Computed values

transition-state theory on r2SCAN+rVV10 (no better than guessing on published processes) predicts that the initial uptake of tricarbonyl(1,3-cyclohexadiene)ruthenium after the inhibitor aniline (100 Pa; a full layer wherever it stays) on clean Ru(0001) vs. amorphous SiO2 with 4.1 OH/nm² (P_prec = 10 Pa) (remark: this method missed its lab check on sticking probabilities; first steps on ideal surfaces, not a film's selectivity; one patch of a glass that a learned potential made; the limits are for a further step that takes 1 s or no time; the slab has a lower form; this approach missed its lab check on selectivity; uptake on Ru(0001) is rough; uptake on SiO2 may be too low) has a lower bound on log10 of the ratio of uptake rates, Ru(0001) to SiO2, at 150 °C of 4.6, a lower bound on log10 of the ratio of uptake rates, Ru(0001) to SiO2, at 250 °C of 4.8, a lower bound on log10 of the ratio of uptake rates, Ru(0001) to SiO2, at 350 °C of 4.9, an upper limit of the common logarithm of the uptake rate on Ru(0001) divided by that on SiO2, 150 °C of 12.4, an upper limit of the common logarithm of the uptake rate on Ru(0001) divided by that on SiO2, 250 °C of 13.5 and an upper limit of the common logarithm of the uptake rate on Ru(0001) divided by that on SiO2, 350 °C of 12.0.